Calculated properties

Task: estimate the PBEsol result for Rb₂KAsF₆ (Fm3̄m) (+1.5% [001]/[110] shear strain).
Answer: energy difference ΔE with respect to the unstrained lattice 0.047 meV/atom and shear stress 0.045 GPa

Q: What does PET-OMAD-S (machine-learned potential) give for a two-dimensional structure of tungsten ditelluride (uniaxial ε = +1.5% along the shortest lattice translation)?
A: The energy difference ΔE with respect to the unstrained lattice is 2.221 meV/atom and the uniaxial membrane stress (negative in compression) is 1.302 N/m.

Q: What does SevenNet-0+D3(BJ) (machine-learned potential) give for niobium pentoxide (Pmmn) (under biaxial strain of +0.75% in the (010) plane)?
A: The energy difference ΔE with respect to the unstrained lattice is 0.983 meV/atom and the mean in-plane stress σ_∥ (positive = tensile) is 1.430 GPa.

Q: What does PET-OMat-S (machine-learned potential) give for B2 cobalt aluminide (under biaxial strain of +1% in the (001) plane)?
A: The energy difference ΔE with respect to the unstrained lattice is 1.840 meV/atom and the mean in-plane stress σ_∥ (positive = tensile) is 2.581 GPa.

Task: estimate the r2SCAN+D3(BJ) result for W₃NbS₄Te₄ (P3m1) (+2.4% (0001) biaxial strain, out-of-plane dimension fixed).
Answer: energy difference ΔE with respect to the unstrained lattice 15.59 meV/atom and mean in-plane stress σ_∥ (positive = tensile) 4.752 GPa

Task: estimate the SevenNet-0 (machine-learned potential) result for CoAu₂Cu intermetallic (C2/m) (under biaxial strain of +2% in the (100) plane).
Answer: energy difference ΔE with respect to the unstrained lattice 6.551 meV/atom and mean in-plane stress σ_∥ (positive = tensile) 3.116 GPa

Task: estimate the LDA result for a two-dimensional structure of Sb₂Ge₃O₉ (+0.5% in-plane uniaxial strain perpendicular to the shortest lattice vector).
Answer: energy difference ΔE with respect to the unstrained lattice 0.064 meV/atom and uniaxial membrane stress (negative in compression) 0.087 N/m

Task: estimate the PBEsol result for Nb2WMo2 (R-3m) (-1% biaxial strain in the (0001) plane) (remark: doubtful).
Answer: energy difference ΔE with respect to the unstrained lattice 3.860 meV/atom

Task: estimate the SevenNet-l3i5+D3(BJ) (machine-learned potential) result for ordered Si₂.₇₅Ge₀.₂₅N₄ (P1) (-1% uniaxial strain parallel to [001]).
Answer: energy difference ΔE with respect to the unstrained lattice 1.047 meV/atom and uniaxial stress (+ tensile, − compressive) -3.169 GPa

Q: What does MACE-MPA-0 (machine-learned potential) give for MnCoPdNi (Pmm2) (+3% biaxial strain in the (001) plane)?
A: The energy difference ΔE with respect to the unstrained lattice is 22.84 meV/atom and the mean in-plane stress σ_∥ (positive = tensile) is 8.999 GPa.

Task: estimate the PET-OMat-S (machine-learned potential) result for RbAgCuBr4 (P42/mmc) (+1% biaxial strain in the (100) plane).
Answer: energy difference ΔE with respect to the unstrained lattice 0.533 meV/atom and mean in-plane stress σ_∥ (positive = tensile) 0.229 GPa

Task: estimate the PET-OMat-S+D3(BJ) (machine-learned potential) result for potassium lutetium sulfide (R3̄m) (under biaxial strain of +1.5% in the (101̄0) plane).
Answer: energy difference ΔE with respect to the unstrained lattice 3.364 meV/atom and mean in-plane stress σ_∥ (positive = tensile) 1.464 GPa

Task: estimate the PET-OMAD-S (machine-learned potential) result for lithium orthotellurate (R3̄) (+3.6% (0001) biaxial strain, out-of-plane dimension fixed).
Answer: energy difference ΔE with respect to the unstrained lattice 14.08 meV/atom and mean in-plane stress σ_∥ (positive = tensile) 5.629 GPa

Task: estimate the PET-OMAD-S (machine-learned potential) result for TiSi2O6 (C222) (-2% biaxial strain in the (001) plane).
Answer: energy difference ΔE with respect to the unstrained lattice 3.988 meV/atom and mean in-plane stress σ_∥ (positive = tensile) -1.978 GPa

Task: estimate the PBEsol result for a two-dimensional structure of GeBi₂Te₄ (+3% in-plane biaxial strain).
Answer: energy difference ΔE with respect to the unstrained lattice 12.61 meV/atom and mean normal membrane stress (tension positive) 2.772 N/m

Task: estimate the SevenNet-l3i5 (machine-learned potential) result for ordered Ta₀.₅Nb₀.₅Cr₂ (F4̄3m) (+2% (001) biaxial strain, out-of-plane dimension fixed).
Answer: energy difference ΔE with respect to the unstrained lattice 15.91 meV/atom and mean in-plane stress σ_∥ (positive = tensile) 8.722 GPa